Calculated properties

* NpGa2TlBr6 in P21/c, monoclinic: r2SCAN+U formation enthalpy -1.17 eV atom⁻¹
* InZr4C2Te in P-6m2, hexagonal: DFT-r2SCAN formation enthalpy -0.92 eV atom⁻¹
* Ga8Ir3La3 in Immm, orthorhombic: DFT-r2SCAN formation enthalpy -0.71 eV atom⁻¹
* CoNdSi2 in Cmcm, orthorhombic: DFT-r2SCAN formation enthalpy -0.71 eV atom⁻¹